DFT results

With HSE06+D3(BJ), we obtain for Al4S4TeSe (space group Cm) (biaxially strained by -4.5% in the (100) plane) a frequency of the lowest Γ-point optical mode (negative values denote imaginary frequencies) of 55.19 cm⁻¹.

With optPBE-vdW, we obtain for CsCu2VS4 (space group Ama2) an average volume per atom of 25 A^3/atom.

With HSE06, we obtain for B5N3PAs (space group Imm2) an average volume per atom of 8 A^3/atom.

Calculations on Lu4S4TeSe (space group C2/m) with r2SCAN yield an ε_∞ (isotropic average) of 6.186 and a n_avg (long-wavelength limit, mean over directions) of 2.487.

With MACE-MPA-0 (machine-learned potential), we obtain for NaCaLaBr6 (space group P3) (on the lattice of NaSrLaBr6) a frequency of the lowest Γ-point optical mode (negative values denote imaginary frequencies) of 42.42 cm⁻¹.

With MGGAC, we obtain for SiC (space group Imm2) (at 8 GPa) a calculated direct gap E_g,dir of 2.230 eV. Experiment gives SiC (3C, F-43m) at ambient pressure a smallest direct gap of 6.0 eV (298 K).

With r2SCAN, we obtain for CuHg2InSe4 (space group I-4) (+0.5% biaxial strain in the (001) plane) a unit-cell parameter a of 6.050 Å, a length of lattice vector c of 11.81 Å, a density ρ of 6.880 g/cc, a mean nearest-neighbor separation of 2.507 Å, a shortest Hg–neighbor distance in the first coordination shell of 2.691 Å and a longest Hg bond length in the first coordination shell of 2.693 Å.

Calculations on KNa2POS3 (space group Cm) with SOGGA yield a direction-averaged hole mass m_h (harmonic mean) of 1.235 m0.

With PET-MAD-S 1.6 (machine-learned potential), we obtain for Ga3AlP2Bi2 (space group P3m1) (remark: without LO-TO splitting) a highest Γ-point phonon frequency of 359 cm⁻¹.

With PBEsol, we obtain for L12 Pt3Cd a frequency of the lowest Γ-point optical mode (negative values denote imaginary frequencies) of 115.6 cm⁻¹, a λ of 0.410 and an electronic MFP λ_e (T = 300 K) of 7.027 nm.

With r2SCAN+rVV10, we obtain for GaBNAs (space group Amm2) an average electron effective mass of 0.57 m0.

With HSE06, we obtain for CaVB4 (space group P6/mmm) a frequency of the lowest Γ-point optical mode (negative values denote imaginary frequencies) of 229.2 cm⁻¹.